Computed values

In5Bi2Te (I4/mcm), (213) face; r2SCAN+rVV10; surface energy per unit area: 0.46 J/m2